Computed values

BaMnGe [P4/nmm], -3% biaxial strain in the (100) plane by r2SCAN meta-GGA (remark: doubtful: this method may have relaxed the cell to another structure than the given one) -> min. optical phonon freq. at Γ (imag. as negative) 62.91 cm-1
LaNiAgGa [R3m, #160] by SevenNet-0 (machine-learned potential) -> min. optical phonon freq. at Γ (imag. as negative) 76.16 cm-1
TiAu2 [I4/mmm, #139], +0.8% axial strain in the [100] direction by r2SCAN meta-GGA -> min. optical phonon freq. at Γ (imag. as negative) 114.9 cm-1
Cu2HgSnSe2Te2 [Fmm2, #42], -0.5% axial strain in the [010] direction by SevenNet-0 (machine-learned potential) -> min. optical phonon freq. at Γ (imag. as negative) 31.31 cm-1
MnRh2Ga [Fm-3m, #225], +0.75% axial strain in the [001] direction by GGA-PBEsol -> min. optical phonon freq. at Γ (imag. as negative) 184.9 cm-1
Sc2In2YN5 [R3m] by HSE06 hybrid DFT -> min. optical phonon freq. at Γ (imag. as negative) 80.88 cm-1
Sc2GeSb [R-3m, #166] by r2SCAN meta-GGA -> min. optical phonon freq. at Γ (imag. as negative) 128.0 cm-1
Ba2MgS2Cl2 [I4/mmm, #139] by GGA-PBEsol -> min. optical phonon freq. at Γ (imag. as negative) 35.51 cm-1, ⟨ε∞⟩ 4.152, zero-frequency electronic refractive index (directional average) 2.038
ZrMoN [P4/nmm, #129] by PET-OMat-S (machine-learned potential) -> min. optical phonon freq. at Γ (imag. as negative) 127.5 cm-1
Ga2SeTe2 [Imm2, #44] by MACE-MPA-0 (machine-learned potential) -> min. optical phonon freq. at Γ (imag. as negative) 40.68 cm-1
Y2Br4ICl [Cm, #8] by r2SCAN+D3(BJ) -> min. optical phonon freq. at Γ (imag. as negative) 41.15 cm-1
SnGeSi [P-3m1, #164] by DFT-LDA -> min. optical phonon freq. at Γ (imag. as negative) 40.20 cm-1
Ag2GaSn [P4/mmm, #123] by DFT-LDA -> min. optical phonon freq. at Γ (imag. as negative) 50.83 cm-1
MoRu3Si2 [P4/mmm] by HSE12s -> min. optical phonon freq. at Γ (imag. as negative) 51.36 cm-1
BaCaAu2Ag2 [P-3m1, #164], under 8 GPa pressure by HSE06 hybrid DFT -> min. optical phonon freq. at Γ (imag. as negative) 54.76 cm-1
AuZn5 [P-62m, #189], (0001) in-plane biaxial strain of -0.5% by HSE06 hybrid DFT -> min. optical phonon freq. at Γ (imag. as negative) 85.95 cm-1
FeS [P63/mmc] by HSEsol -> min. optical phonon freq. at Γ (imag. as negative) 157.3 cm-1
Sc2GaN3 [I4/mmm, #139], (001) in-plane biaxial strain of -1% by r2SCAN meta-GGA -> min. optical phonon freq. at Γ (imag. as negative) 70.85 cm-1
AuSbS [Pmn21, #31] by GGA-PBEsol -> min. optical phonon freq. at Γ (imag. as negative) 10.35 cm-1
purple gold (AuAl2), +2.4% biaxial strain parallel to (001), zero out-of-plane strain by SevenNet-l3i5 (machine-learned potential) -> min. optical phonon freq. at Γ (imag. as negative) 167.5 cm-1
Co2Zn2Ge [P-3m1] by optPBE-vdW -> min. optical phonon freq. at Γ (imag. as negative) 112.2 cm-1
Sr7CaAs4 [R3m, #160] by PET-MAD-S 1.6 (machine-learned potential) -> min. optical phonon freq. at Γ (imag. as negative) 58.15 cm-1
Ba2SSe [R-3m] by GGA-PBEsol -> min. optical phonon freq. at Γ (imag. as negative) 73.54 cm-1, κl,avg (300 K) 4.378 W/(m·K), lattice contribution to the thermal conductivity normal to the c axis at 300 K 4.282 W/(m·K), c-axis phonon thermal conductivity κph at T = 300 K 4.571 W/(m·K), average lattice thermal conductivity of the isotopically pure crystal at 300 K 4.423 W/(m·K)
MgTaPt2 [P4/mmm, #123] by HSE06 hybrid DFT -> min. optical phonon freq. at Γ (imag. as negative) 89.18 cm-1